Within HSE06 + Boltzmann transport with a constant mean free path, PtTaTe5 (Cmcm, No. 63) (r2SCAN-relaxed structure, a < b < c) (remark: the same calculation in r2SCAN missed its lab check; without dispersion, so weakly bound layers or chains may lie too far apart; so anisotropic that a polycrystal's value can lie far from the mean; numerically unsure, as it hardly conducts in one direction) is found to have an ordinary Hall coefficient R0 at 295 K in a weak field parallel to a (negative for electron-like carriers) of 59.3 ×10⁻¹⁰ m³/C, a low-field Hall coefficient R0 for H ∥ b at T = 295 K of 7.29 ×10⁻¹⁰ m³/C, an initial slope dρ_H/dB of the ordinary Hall resistivity at 295 K for B ∥ c (negative if electron-like) of 9.77 ×10⁻¹⁰ m³/C and a 295 K ordinary Hall coeff. (low field, avg. over directions, − for electrons, + for holes) of 25.4 ×10⁻¹⁰ m³/C.
Within r²SCAN+SOC + Boltzmann transport with a constant mean free path, TiP-type HfAs (P63/mmc) (r2SCAN structure) (remark: the same calculation in r2SCAN missed its lab check) is found to have an ordinary Hall coefficient R0 at 295 K in a weak field parallel to a (negative for electron-like carriers) of -19.1 ×10⁻¹⁰ m³/C, an initial slope dρ_H/dB of the ordinary Hall resistivity at 295 K for B ∥ c (negative if electron-like) of -8.17 ×10⁻¹⁰ m³/C and a 295 K ordinary Hall coeff. (low field, avg. over directions, − for electrons, + for holes) of -15.5 ×10⁻¹⁰ m³/C.
Within r²SCAN+SOC + Boltzmann transport with a constant mean free path, YMgTl (P-62m) (r2SCAN structure) (remark: the same calculation in r2SCAN missed its lab check; the mean Hall coefficient's sign depends on the scattering that is assumed; so anisotropic that a polycrystal's value can lie far from the mean) is found to have an ordinary Hall coefficient R0 at 295 K in a weak field parallel to a (negative for electron-like carriers) of -125 ×10⁻¹⁰ m³/C, an initial slope dρ_H/dB of the ordinary Hall resistivity at 295 K for B ∥ c (negative if electron-like) of 75.2 ×10⁻¹⁰ m³/C and a 295 K ordinary Hall coeff. (low field, avg. over directions, − for electrons, + for holes) of -58.4 ×10⁻¹⁰ m³/C.
Within LAK + Boltzmann transport with a constant mean free path, PdSiTi (Pnma, No. 62) (r2SCAN-optimized geometry with lattice parameters b < a < c) (remark: the same calculation in r2SCAN missed its lab check; a component's sign depends on the scattering that is assumed) is found to have an ordinary Hall coefficient R0 at 295 K in a weak field parallel to a (negative for electron-like carriers) of 20.5 ×10⁻¹⁰ m³/C, a low-field Hall coefficient R0 for H ∥ b at T = 295 K of 97.2 ×10⁻¹⁰ m³/C, an initial slope dρ_H/dB of the ordinary Hall resistivity at 295 K for B ∥ c (negative if electron-like) of 36.3 ×10⁻¹⁰ m³/C and a 295 K ordinary Hall coeff. (low field, avg. over directions, − for electrons, + for holes) of 51.3 ×10⁻¹⁰ m³/C.
Within LAK + Boltzmann transport with a constant mean free path, HfIrSn (P-62m, No. 189) (after r2SCAN structural relaxation) (remark: the same calculation in r2SCAN missed its lab check; so anisotropic that a polycrystal's value can lie far from the mean; numerically unsure, as it hardly conducts in one direction) is found to have an ordinary Hall coefficient R0 at 295 K in a weak field parallel to a (negative for electron-like carriers) of 23.3 ×10⁻¹⁰ m³/C, an initial slope dρ_H/dB of the ordinary Hall resistivity at 295 K for B ∥ c (negative if electron-like) of 75.8 ×10⁻¹⁰ m³/C and a 295 K ordinary Hall coeff. (low field, avg. over directions, − for electrons, + for holes) of 40.8 ×10⁻¹⁰ m³/C.
NbPtSi (Pnma) (r2SCAN structure, axes b < a < c) was studied in r²SCAN+SOC + Boltzmann transport with a constant mean free path (remark: the same calculation in r2SCAN missed its lab check), where its ordinary Hall coefficient R0 at 295 K in a weak field parallel to a (negative for electron-like carriers) equals -2.32 ×10⁻¹⁰ m³/C, its low-field Hall coefficient R0 for H ∥ b at T = 295 K equals -8.37 ×10⁻¹⁰ m³/C, its initial slope dρ_H/dB of the ordinary Hall resistivity at 295 K for B ∥ c (negative if electron-like) equals 1.22 ×10⁻¹⁰ m³/C and its 295 K ordinary Hall coeff. (low field, avg. over directions, − for electrons, + for holes) equals -3.16 ×10⁻¹⁰ m³/C.
BaNi2Si2 (Cmcm, No. 63) (r2SCAN-optimized geometry with lattice parameters b < a < c) was studied in r²SCAN+SOC + Boltzmann transport with a constant relaxation time (remark: the same calculation in r2SCAN missed its lab check on Hall coefficients for a constant mean free path; the mean Hall coefficient's sign depends on the scattering that is assumed), where its ordinary Hall coefficient R0 at 295 K in a weak field parallel to a (negative for electron-like carriers) equals 1.20 ×10⁻¹⁰ m³/C, its low-field Hall coefficient R0 for H ∥ b at T = 295 K equals 7.89 ×10⁻¹⁰ m³/C, its initial slope dρ_H/dB of the ordinary Hall resistivity at 295 K for B ∥ c (negative if electron-like) equals -4.01 ×10⁻¹⁰ m³/C and its 295 K ordinary Hall coeff. (low field, avg. over directions, − for electrons, + for holes) equals 1.69 ×10⁻¹⁰ m³/C.
Within HSE06 + Boltzmann transport with a constant relaxation time, In2Li3 (R-3m, No. 166) (after r2SCAN structural relaxation) (remark: the same calculation in r2SCAN missed its lab check on Hall coefficients for a constant mean free path) is found to have an ordinary Hall coefficient R0 at 295 K in a weak field parallel to a (negative for electron-like carriers) of 1.89 ×10⁻¹⁰ m³/C, an initial slope dρ_H/dB of the ordinary Hall resistivity at 295 K for B ∥ c (negative if electron-like) of 5.00 ×10⁻¹⁰ m³/C and a 295 K ordinary Hall coeff. (low field, avg. over directions, − for electrons, + for holes) of 2.92 ×10⁻¹⁰ m³/C.
Within HSE06 + Boltzmann transport with a constant mean free path, breithauptite (NiSb) (P63/mmc) (r2SCAN structure) (remark: the same calculation in r2SCAN missed its lab check; the mean Hall coefficient's sign depends on the scattering that is assumed) is found to have an ordinary Hall coefficient R0 at 295 K in a weak field parallel to a (negative for electron-like carriers) of 0.788 ×10⁻¹⁰ m³/C, an initial slope dρ_H/dB of the ordinary Hall resistivity at 295 K for B ∥ c (negative if electron-like) of -0.829 ×10⁻¹⁰ m³/C and a 295 K ordinary Hall coeff. (low field, avg. over directions, − for electrons, + for holes) of 0.249 ×10⁻¹⁰ m³/C.
GeRhSc (Pnma, No. 62) (r2SCAN-optimized geometry with lattice parameters b < a < c) was studied in r²SCAN + Boltzmann transport with a constant relaxation time (remark: this method missed its lab check on Hall coefficients for a constant mean free path; the mean Hall coefficient's sign depends on the scattering that is assumed), where its ordinary Hall coefficient R0 at 295 K in a weak field parallel to a (negative for electron-like carriers) equals 4.48 ×10⁻¹⁰ m³/C, its low-field Hall coefficient R0 for H ∥ b at T = 295 K equals 2.70 ×10⁻¹⁰ m³/C, its initial slope dρ_H/dB of the ordinary Hall resistivity at 295 K for B ∥ c (negative if electron-like) equals -3.63 ×10⁻¹⁰ m³/C and its 295 K ordinary Hall coeff. (low field, avg. over directions, − for electrons, + for holes) equals 1.19 ×10⁻¹⁰ m³/C.
Within LAK + Boltzmann transport with a constant relaxation time, AsNiTi (Pnma, No. 62) (r2SCAN-optimized geometry with lattice parameters b < a < c) (remark: the same calculation in r2SCAN missed its lab check on Hall coefficients for a constant mean free path; a component's sign depends on the scattering that is assumed) is found to have an ordinary Hall coefficient R0 at 295 K in a weak field parallel to a (negative for electron-like carriers) of 1.71 ×10⁻¹⁰ m³/C, a low-field Hall coefficient R0 for H ∥ b at T = 295 K of 1.15 ×10⁻¹⁰ m³/C, an initial slope dρ_H/dB of the ordinary Hall resistivity at 295 K for B ∥ c (negative if electron-like) of 4.58 ×10⁻¹⁰ m³/C and a 295 K ordinary Hall coeff. (low field, avg. over directions, − for electrons, + for holes) of 2.48 ×10⁻¹⁰ m³/C.
Within r²SCAN+SOC + Boltzmann transport with a constant relaxation time, Cs7O (P-6m2, No. 187) (after r2SCAN structural relaxation) (remark: the same calculation in r2SCAN missed its lab check on Hall coefficients for a constant mean free path) is found to have an ordinary Hall coefficient R0 at 295 K in a weak field parallel to a (negative for electron-like carriers) of -19.8 ×10⁻¹⁰ m³/C, an initial slope dρ_H/dB of the ordinary Hall resistivity at 295 K for B ∥ c (negative if electron-like) of -8.43 ×10⁻¹⁰ m³/C and a 295 K ordinary Hall coeff. (low field, avg. over directions, − for electrons, + for holes) of -16.0 ×10⁻¹⁰ m³/C.
Heusler ScCu2Ga (Fm-3m) (r2SCAN structure) was studied in PBEsol + Boltzmann transport with a constant relaxation time (remark: the same calculation in r2SCAN missed its lab check on Hall coefficients for a constant mean free path), where its ordinary Hall coefficient R0 in the weak-field limit at 295 K (negative for electron-like carriers) equals 0.201 ×10⁻¹⁰ m³/C.
Zr5Sn3P (P63/mcm) (r2SCAN structure) was studied in HSE06 + Boltzmann transport with a constant relaxation time (remark: the same calculation in r2SCAN missed its lab check on Hall coefficients for a constant mean free path; a component's sign depends on the scattering that is assumed), where its ordinary Hall coefficient R0 at 295 K in a weak field parallel to a (negative for electron-like carriers) equals 6.14 ×10⁻¹⁰ m³/C, its initial slope dρ_H/dB of the ordinary Hall resistivity at 295 K for B ∥ c (negative if electron-like) equals -3.84 ×10⁻¹⁰ m³/C and its 295 K ordinary Hall coeff. (low field, avg. over directions, − for electrons, + for holes) equals 2.81 ×10⁻¹⁰ m³/C.
Within HSE06 + Boltzmann transport with a constant mean free path, SrMg2Pd (Cmcm) (r2SCAN structure, axes a < c < b) (remark: the same calculation in r2SCAN missed its lab check; a component's sign depends on the scattering that is assumed; so anisotropic that a polycrystal's value can lie far from the mean) is found to have an ordinary Hall coefficient R0 at 295 K in a weak field parallel to a (negative for electron-like carriers) of -1.60 ×10⁻¹⁰ m³/C, a low-field Hall coefficient R0 for H ∥ b at T = 295 K of -3.52 ×10⁻¹⁰ m³/C, an initial slope dρ_H/dB of the ordinary Hall resistivity at 295 K for B ∥ c (negative if electron-like) of -0.169 ×10⁻¹⁰ m³/C and a 295 K ordinary Hall coeff. (low field, avg. over directions, − for electrons, + for holes) of -1.76 ×10⁻¹⁰ m³/C.
CdHf2 (I4/mmm, No. 139) was studied in PBEsol + Boltzmann transport with electron-phonon scattering (remark: the same calculation in r2SCAN missed its lab check on Hall coefficients for a constant mean free path), where its ordinary Hall coefficient R0 at 295 K in a weak field parallel to a (negative for electron-like carriers) equals 15.8 ×10⁻¹⁰ m³/C, its initial slope dρ_H/dB of the ordinary Hall resistivity at 295 K for B ∥ c (negative if electron-like) equals 1.71 ×10⁻¹⁰ m³/C, its 295 K ordinary Hall coeff. (low field, avg. over directions, − for electrons, + for holes) equals 11.1 ×10⁻¹⁰ m³/C and its phonon-limited Hall mobility at 295 K from direction-averaged transport coefficients equals 34 cm² V⁻¹ s⁻¹.